HSE06 hybrid DFT gives V3Ir5 (No. 38) a theoretical bandgap of 0.00 eV.

DFT (PBEsol) gives WPt5Zn4(101) surface (No. 123) (thickness t = 5.5 Å) a WF of 4.91 eV.